First-principles data

According to HSE06 hybrid DFT, Cl at the S position (site 3 of 3) in TiSn3S7Se (R3m) (1 in 14) (remark: doubtful: it includes the strain energy of another functional's geometry) has a substitution energy of -0.46 eV.